Simulation summary

Pca2₁ HfO₂ with 12.5% La on cation sites, compensated by vacancies on 3.12% of O sites, (001) film at -2% biaxial strain, one quasi-random Hf28La4O62 cell, single domain, axis 1 the long one and 3 along the polarization as counted from fluorite
functional: DFT (PBEsol)
remark: not checked against measurements; the polar phase is strongly distorted
e33: 0.27 C m⁻²
e31: 0.70 C m⁻²
e32: -0.85 C m⁻²
e15: 0.50 C m⁻²
e24: 1.18 C m⁻²